r²SCAN+rVV10 with HSE06 band edges predicts that the Sc (0001)/GaS monolayer contact (remark: the sheet didn't stay whole; this method failed a lab check: a barrier's change between two contacts, against spectra) has a φBn of 1.464 eV and a φBp of 1.81 eV.
r²SCAN with HSE06 band edges gives TaCr2 on SiGe(001) (remark: this method failed its lab check) a φBn of 0.62 eV and a φBp of 0.42 eV.
r²SCAN+rVV10 with HSE06 band edges predicts that the BaNbO3 (100) (Pm-3m)/Ga2Te5 (121) (I4/m) contact (remark: this method failed a lab check: a barrier's change between two metals on one substrate) has a φBn of 0.10 eV and a φBp of 1.39 eV.
r²SCAN+rVV10 with HSE06 band edges predicts that a Co (0001) coating on BaSO4 (100) has a φBn of 3.19 eV.
r²SCAN with HSE06 band edges gives the MoSi2/Si (111) contact, with Au segregated at the interface (remark: this method failed its lab check) a φBn of 0.84 eV and a φBp of 0.28 eV.
r²SCAN+rVV10 with HSE06 band edges predicts that a Sb (0001) coating on KMgF3 (110) has a φBn of 3.91 eV.
r²SCAN+rVV10 with HSE06 band edges gives P6/mmm BaAg5(0001) on P-4m2 InGaAs2(100) [zincblende (110)] (remark: this method failed a lab check: a barrier's change between two metals on one substrate) a φBn of 0.07 eV and a φBp of 0.49 eV.
r²SCAN+rVV10 with HSE06 band edges gives an Ag (001) coating on baddeleyite-type ZrO2 (−111) a φBn of 1.21 eV.
r²SCAN+rVV10 with HSE06 band edges gives the ZrRh3 (100) (Pm-3m)/Cu2ZnSiTe4 (001) (I-42m) contact (remark: this method failed a lab check: a barrier's change between two metals on one substrate) a φBn of 0.60 eV and a φBp of 0.28 eV.
r²SCAN+rVV10 with HSE06 band edges gives the Co2FeAl (110) (Fm-3m)/KMgH3 (110) (Pm-3m) contact (remark: this method failed a lab check: a barrier's change between two metals on one substrate) a φBn of 0.31 eV and a φBp of 3.31 eV.
r²SCAN+rVV10 with HSE06 band edges predicts that P4/mmm MnIr(110) on F-43m CuBr(110) (remark: this method failed a lab check: a barrier's change between two metals on one substrate) has a φBn of 1.33 eV and a φBp of 0.86 eV.
r²SCAN+rVV10 with HSE06 band edges gives the Pr (0001) (P6_3/mmc)/Zn2V2O7 (021) (C2/m) contact (remark: this method failed a lab check: a barrier's change between two metals on one substrate; 4f levels left out) a φBn of 0.32 eV and a φBp of 3.13 eV.
r²SCAN+rVV10 with HSE06 band edges gives the Ti3B4 (001) (Immm)/ZnF2 (110) (P4_2/mnm) contact (remark: this method failed a lab check: a barrier's change between two metals on one substrate) a φBn of 1.40 eV and a φBp of 4.75 eV.
r²SCAN with HSE06 band edges predicts that the MoNi3/Ge (110) contact (remark: this method failed its lab check) has a φBn of 0.54 eV and a φBp of 0.11 eV.
r²SCAN+rVV10 with HSE06 band edges predicts that Ti(0001) on Si2N2O(110) (sinoite structure) has a φBn of 3.10 eV.
r²SCAN+rVV10 with HSE06 band edges predicts that the ZrSi2 (021) (Cmcm)/InVO4 (001) (Cmcm) contact (remark: this method failed a lab check: a barrier's change between two metals on one substrate) has a φBn of 0.89 eV and a φBp of 3.76 eV.
r²SCAN+rVV10 with HSE06 band edges predicts that the RhSi (110) (P2_13)/BP (110) (F-43m) contact (remark: this method failed a lab check: a barrier's change between two metals on one substrate) has a φBn of 1.39 eV and a φBp of 0.56 eV.
r²SCAN with HSE06 band edges gives the PtSi/Si (001) contact, with P segregated at the interface (remark: this method failed its lab check) a φBn of 0.66 eV and a φBp of 0.46 eV.
r²SCAN with HSE06 band edges gives the La/4H-SiC (000-1) contact (remark: this method failed its lab check) a φBn of 2.08 eV and a φBp of 1.05 eV.
r²SCAN+rVV10 with HSE06 band edges predicts that P63mc MoN(11-20) on C2/c Nb2O5(100) (remark: this method failed a lab check: a barrier's change between two metals on one substrate) has a φBn of 0.56 eV and a φBp of 3.55 eV.
r²SCAN with HSE06 band edges gives the SrVO3/Si (110) contact (remark: this method failed its lab check) a φBn of 0.40 eV and a φBp of 0.72 eV.
r²SCAN+rVV10 with HSE06 band edges gives the CaAg (010) (Cmcm)/SrSb2O6 (10-12) (P-31m) contact (remark: this method failed a lab check: a barrier's change between two metals on one substrate) a φBn of -0.01 eV and a φBp of 4.86 eV.
r²SCAN+rVV10 with HSE06 band edges gives the TbMg (100) (Pm-3m)/MnS (100) (Fm-3m) contact (remark: this method failed a lab check: a barrier's change between two metals on one substrate; 4f levels left out) a φBn of 1.04 eV and a φBp of 1.78 eV.
r²SCAN with HSE06 band edges gives the ReSi/Si (001) contact, with Bi segregated at the interface (remark: this method failed its lab check) a φBn of 0.48 eV and a φBp of 0.64 eV.
r²SCAN with HSE06 band edges gives NiSi on Si(001), with segregated Pd (remark: this method failed its lab check) a φBn of 0.58 eV and a φBp of 0.54 eV.
r²SCAN+rVV10 with HSE06 band edges gives an Au (001) coating on YTaO4 (010) a φBn of 1.74 eV.
r²SCAN+rVV10 with HSE06 band edges gives the Nb3Pt (111) (Pm-3n)/KLaS2 (0001) (R-3m) contact (remark: this method failed a lab check: a barrier's change between two metals on one substrate) a φBn of 0.09 eV and a φBp of 3.35 eV.
r²SCAN with HSE06 band edges predicts that Ti2AlN on CdSe(10-10) (remark: this method failed a lab check: a barrier's change between two contacts on one III–V crystal; this method failed a lab check: a barrier's change between two nitrides or other such compounds on Si or Ge) has a φBn of -0.13 eV and a φBp of 1.54 eV.
r²SCAN+rVV10 with HSE06 band edges gives the Nb (110) (Im-3m)/CaB2O4 (101) (Pbcn) contact (remark: this method failed a lab check: a barrier's change between two metals on one substrate) a φBn of 1.90 eV and a φBp of 5.32 eV.
r²SCAN+rVV10 with HSE06 band edges gives the ZrSi (010) (Cmcm)/Mg3P2 (100) (Ia-3) contact (remark: this method failed a lab check: a barrier's change between two metals on one substrate) a φBn of 0.72 eV and a φBp of 1.52 eV.
r²SCAN with HSE06 band edges gives the TiCo3/Si (111) contact (remark: this method failed its lab check) a φBn of 0.56 eV and a φBp of 0.56 eV.
r²SCAN+rVV10 with HSE06 band edges gives a CoAl (110) coating on LiYF4 (112) a φBn of 3.79 eV.